Q: What does HSE06 on r2SCAN+rVV10 geometries give for an anatase TiO2 supercell of 8 formula units with 1 Sc and 1 P substituting for Ti (stress-free, lowest-energy arrangement identified) (remark: the same calculation in r2SCAN+rVV10 missed its lab check; these methods wrongly put other TiO2 phases below rutile)?
A: The energy difference ΔE relative to the rutile structure is -111.6 meV per formula unit.

Q: What does r2SCAN+rVV10//rev-vdW-DF2 give for gaseous Al2(C2H6NO)2(Et)4 in the saturated vapor over solid Al2(C2H6NO)2(Et)4 (C2H6NO has SMILES NCC[O-]) (molecular crystal, space group P21/c, 2 formula units per primitive cell) (remark: the same calculation in rev-vdW-DF2 missed its lab check on differences between like compounds; melting and decomposition are ignored)?
A: The mole fraction at the temperature giving a vapor pressure of 1 Torr is 0.95.

Task: estimate the LAK on r2SCAN geometries result for an In atom (bonded to 6 O; 3.68 Å from the defect) at an O vacancy holding one H (charge +1; as H on metal; the missing O was bonded to 1 In, 1 Ga and 2 Zn; nearest metals In at 2.0 Å, Zn at 2.3 Å, Zn at 2.4 Å, Ga at 2.7 Å and Zn at 3.5 Å) in amorphous In-Ga-Zn-O (In:Ga:Zn = 1:1:2) (remark: such values missed their lab check, which had only other elements; a learned potential made the glass; includes a lasting rearrangement of the glass).
Answer: quadrupole coupling constant C_Q of ¹¹⁵In 227 MHz

Task: estimate the r2SCAN result for carborundum in P63mc (4H phase, stretched in the [2-1-10] direction, transverse and shear stresses relaxed).
Answer: Young's modulus E in the linear elastic regime 503 GPa